| formula | space group | system | method | result |
|---|---|---|---|---|
| φ-AgIn2 | - | at 1 gigapascals | PET-MAD-S 1.6 (machine-learned potential) | lowest zone-centre optic mode frequency (negative when imaginary) 39.78 cm⁻¹ |
| monoclinic HfZrTi2Si2 | No. 8 | - | PET-MAD-S 1.6 (machine-learned potential) | lowest zone-centre optic mode frequency (negative when imaginary) 122.5 cm⁻¹ |
| tetragonal CuGa3As2Te2 | No. 115 | (110)-plane biaxial strain: +1% | DFT (PBEsol) | lowest zone-centre optic mode frequency (negative when imaginary) 48.24 cm⁻¹ |
| V2CSn MAX phase | P63/mmc | - | SOGGA11 | lowest zone-centre optic mode frequency (negative when imaginary) 65.59 cm⁻¹ |
| tetragonal CuHg2InSe4 | No. 82 | - | BEEF-vdW | lowest zone-centre optic mode frequency (negative when imaginary) 26.36 cm⁻¹ |
| tetragonal Ag4TiTe4 | No. 121 | - | HISS+SOC | lowest zone-centre optic mode frequency (negative when imaginary) 31.13 cm⁻¹ |
| Pt4Au | C2/m | - | DFT (PBEsol) | lowest zone-centre optic mode frequency (negative when imaginary) 34.94 cm⁻¹ |
| tetragonal Ni6GeAs | No. 123 | - | PET-OMat-S (machine-learned potential) | lowest zone-centre optic mode frequency (negative when imaginary) 118.7 cm⁻¹ |
| B2 TiCo | No. 221 | +6.75% [001]/[110] shear strain | PET-OMat-S (machine-learned potential) | lowest zone-centre optic mode frequency (negative when imaginary) 201.8 cm⁻¹ |
| Ba2Ga2O5 | Imma | - | DFT (PBEsol) | lowest zone-centre optic mode frequency (negative when imaginary) -152.2 cm⁻¹ |
| orthorhombic AgPdIn2Bi2 | No. 22 | - | r2SCAN meta-GGA | lowest zone-centre optic mode frequency (negative when imaginary) 38.25 cm⁻¹ |
| orthorhombic CuZn2Ge | No. 25 | - | HSE06 hybrid DFT | lowest zone-centre optic mode frequency (negative when imaginary) 48.64 cm⁻¹ |
| Sn2Ge5Si | P3m1 | +3% uniaxial strain along [0001], other dimensions held | GFN1-xTB (tight binding) | lowest zone-centre optic mode frequency (negative when imaginary) 34.89 cm⁻¹ |
| hexagonal CdO | No. 176 | - | DFT (PBEsol) | lowest zone-centre optic mode frequency (negative when imaginary) 40.06 cm⁻¹; lattice thermal conductivity (κxx + κyy + κzz)/3 at room temperature 4.432 W m-1 K-1; κ_lat ⊥ c at room temperature 3.174 W m-1 K-1; κL along the c axis at room temperature 6.947 W m-1 K-1; Tr(κL)/3 at room temperature with zero isotopic mass variance 4.500 W m-1 K-1 |
| Zr2Se | P63/mmc | +1% biaxial strain in the (11-20) plane | HSE06 hybrid DFT | lowest zone-centre optic mode frequency (negative when imaginary) 84.88 cm⁻¹ |
| tetragonal HfTiO4 | No. 109 | - | HSE06 hybrid DFT | lowest zone-centre optic mode frequency (negative when imaginary) 21.56 cm⁻¹ |
| cubic LaYCu4 | No. 216 | - | DFT (PBEsol) | lowest zone-centre optic mode frequency (negative when imaginary) 90.93 cm⁻¹ |
| Al6As5Sb | P-4m2 | - | DFT (PBEsol) | lowest zone-centre optic mode frequency (negative when imaginary) 53.21 cm⁻¹ |
| Ni3AgN | Pm-3m | +3% biaxial strain in the (001) plane, other dimensions held | PET-OMat-S (machine-learned potential) | lowest zone-centre optic mode frequency (negative when imaginary) 124.1 cm⁻¹ |
| monoclinic Ba2LaNbO6 | No. 12 | - | r2SCAN+D3(BJ) | lowest zone-centre optic mode frequency (negative when imaginary) 65.36 cm⁻¹; average ε∞ 4.495; polarization-averaged long-wavelength refractive index 2.120 |
| Ti2ZnN MAX phase | - | (0001)-plane biaxial strain: +2% | HISS | lowest zone-centre optic mode frequency (negative when imaginary) 88.13 cm⁻¹ |
| tetragonal AgGa3As2Se2 | No. 115 | (110)-plane biaxial strain: +1.2% | HSE06 hybrid DFT | lowest zone-centre optic mode frequency (negative when imaginary) 36.53 cm⁻¹ |
| hexagonal Ti3Ir2Si3 | No. 189 | - | PET-OMAD-S (machine-learned potential) | lowest zone-centre optic mode frequency (negative when imaginary) 89.90 cm⁻¹ |
| tetragonal MgYScPt2 | No. 119 | (001)-plane biaxial strain: +1% | PET-OMat-S (machine-learned potential) | lowest zone-centre optic mode frequency (negative when imaginary) 57.86 cm⁻¹ |